Calculations on ScTi2 in Pmmn, orthorhombic with r2SCAN meta-GGA yield a mean Bader charge (Sc) of 1.04 e and a mean Bader charge (Ti) of -0.51 e. With r2SCAN meta-GGA, we obtain for HfN2Sc in R-3m, rhombohedral a mean Bader charge (Sc) of 1.77 e, a mean Bader charge (Hf) of 2.16 e and a mean Bader charge (N) of -1.97 e. With r2SCAN meta-GGA, we obtain for LiYbAlCl6 in P-31c a mean Bader charge (Li) of 0.91 e, a mean Bader charge (Yb) of 1.64 e, a mean Bader charge (Al) of 2.47 e and a mean Bader charge (Cl) of -0.84 e. Calculations on La4CNF2 in P2/m with r2SCAN meta-GGA yield a mean Bader charge (La) of 1.44 e, a mean Bader charge (C) of -2.08 e, a mean Bader charge (N) of -1.86 e and a mean Bader charge (F) of -0.91 e. Calculations on C26H18F8N4O8 in P-1, triclinic with r2SCAN+rVV10 yield a mean Bader charge (C) of 0.65 e, a mean Bader charge (H) of 0.22 e, a mean Bader charge (O) of -1.24 e, a mean Bader charge (N) of -1.35 e and a mean Bader charge (F) of -0.68 e. Calculations on CsLaTe2 in R-3m, rhombohedral with r2SCAN+rVV10 yield a mean Bader charge (Cs) of 0.76 e, a mean Bader charge (La) of 1.77 e and a mean Bader charge (Te) of -1.26 e. With r2SCAN meta-GGA, we obtain for Cu2GaAlS4 in I-42m a mean Bader charge (Cu) of 0.53 e, a mean Bader charge (Ga) of 1.31 e, a mean Bader charge (Al) of 2.33 e and a mean Bader charge (S) of -1.17 e. With r2SCAN meta-GGA, we obtain for AlCo2Gd2 in Immm, orthorhombic a mean Bader charge (Gd) of 1.26 e, a mean Bader charge (Co) of -1.35 e and a mean Bader charge (Al) of 0.17 e. Calculations on CaSbSe2F in P4/nmm with r2SCAN+rVV10 yield a mean Bader charge (Ca) of 1.62 e, a mean Bader charge (Sb) of 1.01 e, a mean Bader charge (Se) of -0.88 e and a mean Bader charge (F) of -0.86 e. With r2SCAN meta-GGA, we obtain for CuLa8Sn2 in C2/m, monoclinic a mean Bader charge (La) of 0.69 e, a mean Bader charge (Cu) of -1.77 e and a mean Bader charge (Sn) of -1.88 e. Calculations on Ba2In6Ga3 in P-62m with r2SCAN meta-GGA yield a mean Bader charge (Ba) of 1.21 e, a mean Bader charge (In) of -0.17 e and a mean Bader charge (Ga) of -0.46 e. With r2SCAN+rVV10, we obtain for C6H10CdN4O8S2 in P2_1/c, monoclinic a mean Bader charge (Cd) of 1.41 e, a mean Bader charge (C) of 0.29 e, a mean Bader charge (O) of -1.37 e, a mean Bader charge (N) of -0.82 e, a mean Bader charge (H) of 0.42 e and a mean Bader charge (S) of 3.43 e. With r2SCAN meta-GGA, we obtain for Au4BiIn in F-43m, cubic a mean Bader charge (Au) of -0.29 e, a mean Bader charge (In) of 0.63 e and a mean Bader charge (Bi) of 0.53 e. Calculations on Be3N2 in P6_3/mmc, hexagonal with r2SCAN meta-GGA yield a mean Bader charge (Be) of 1.73 e and a mean Bader charge (N) of -2.59 e. Calculations on Zr3NiIr2Zn2Al in Amm2 with r2SCAN meta-GGA yield a mean Bader charge (Zr) of 1.66 e, a mean Bader charge (Ni) of -1.60 e, a mean Bader charge (Ir) of -2.27 e, a mean Bader charge (Zn) of -0.15 e and a mean Bader charge (Al) of 1.46 e. Calculations on EuHgRbSe3 in Cmcm, orthorhombic with r2SCAN+rVV10 yield a mean Bader charge (Rb) of 0.82 e, a mean Bader charge (Eu) of 1.66 e, a mean Bader charge (Hg) of 0.23 e and a mean Bader charge (Se) of -0.90 e.